First-principles data

magnesium fluosilicate (space group Fm3̄m, cubic)
functional: PBEsol
remark: doubtful
hole mass (harmonic mean over directions): 2.788 m_e

Au₂CdHfSe₂Te₂ (space group Fmm2, orthorhombic), same cell size and shape as Ag₂CdHfSe₂Te₂
functional: DD-PBE0
calculated smallest direct gap: 1.119 eV